First-principles data

gaseous In(NMe3)⁻, anion of: (trimethylamine)indium by ωB97M-V//ωB97X-D3(BJ) (remark: more diffuse functions might bind the anion more; the ion is at best metastable) -> ground-state spin multiplicity 3